First-principles data

[HISS] SnSi₃C in Imm2, orthorhombic, N_{C} defect (next to 4 Sn), 1/10 substitution: density of electronic states g(E) within roughly 0.4 eV on either side of the Fermi level = 0.105 states/eV per atom
[r²SCAN+rVV10] YFe2BSi in I4mm, neutral B vacancy, 25-atom cell: density of electronic states g(E) within roughly 0.4 eV on either side of the Fermi level = 0.548 states/eV per atom, spin polarisation near the Fermi level = -2.21 %, total spin moment ms of the cell = 21.84 μB, largest local magnetic moment (spin contribution) = 2.458 μB
[vdW-DF2] HfNb4MoN6 in R3, C substituting for N (site 1 of 2), 8.33% C: density of electronic states g(E) within roughly 0.4 eV on either side of the Fermi level = 0.256 states/eV per atom
[HISS] ordered Hf₀.₅Zr₀.₅Zn₂ in F4̄3m, cubic, neutral v_{Zn} defect, 24 atoms/cell: density of electronic states g(E) within roughly 0.4 eV on either side of the Fermi level = 0.742 states/eV per atom
[DFT (PBEsol)] VTa₂NbC₄ in R3̄m, rhombohedral: density of electronic states g(E) within roughly 0.4 eV on either side of the Fermi level = 0.384 states/eV per atom
[r²SCAN+D3(BJ)] Zr₃GaN in Cmcm, orthorhombic, C_{N} defect, 1/6 substitution: density of electronic states g(E) within roughly 0.4 eV on either side of the Fermi level = 0.556 states/eV per atom
[DFT-LDA] Au₅Cu₃ in P4/mmm, tetragonal: density of electronic states g(E) within roughly 0.4 eV on either side of the Fermi level = 0.305 states/eV per atom
[rev-vdW-DF2] Sr₄Bi₂Sb in I4̄2d, tetragonal: density of electronic states g(E) within roughly 0.4 eV on either side of the Fermi level = 0.722 states/eV per atom
[AM05] CaRhBi₂ in P4/nmm, tetragonal, Pb_{Bi} defect (8-fold site), 1/16 substitution: density of electronic states g(E) within roughly 0.4 eV on either side of the Fermi level = 0.600 states/eV per atom
[BEEF-vdW] Co5Pt2Pd in Pmm2: density of electronic states g(E) within roughly 0.4 eV on either side of the Fermi level = 1.106 states/eV per atom, spin polarisation near the Fermi level = -60.64 %, largest local magnetic moment (spin contribution) = 1.788 μB
[r²SCAN+SOC] Y3Rh3In2 in P63/mcm: density of electronic states g(E) within roughly 0.4 eV on either side of the Fermi level = 0.613 states/eV per atom
[WC] Rh₄ZnGe₂ in P4/mmm, tetragonal, In_{Zn} defect, 1/4 substitution: density of electronic states g(E) within roughly 0.4 eV on either side of the Fermi level = 0.342 states/eV per atom